Calculated properties

CoSi2 (Fm-3m) by PBEsol on rescaled r2SCAN geometries (remark: not checked against measurements) => area-normalised bulk conductance in the ballistic limit ([12̄1] direction, 300 K) 0.819 ×10¹⁵ S/m²
WC (tungsten monocarbide) (P6̄m2) by PBEsol + non-self-consistent spin-orbit coupling on rescaled r2SCAN geometries (remark: not checked against measurements) => area-normalised bulk conductance in the ballistic limit ([21̄1̄0] direction, 300 K) 0.298 ×10¹⁵ S/m²
RhSi (rhodium monosilicide) (P2₁3) by PBEsol on rescaled r2SCAN geometries (remark: not checked against measurements) => area-normalised bulk conductance in the ballistic limit ([111] direction, 300 K) 0.103 ×10¹⁵ S/m²
VSi₂ (vanadium disilicide) (P6₂22) by RPBE on rescaled r2SCAN geometries (remark: not checked against measurements) => area-normalised bulk conductance in the ballistic limit ([112̄0] direction, 300 K) 0.417 ×10¹⁵ S/m²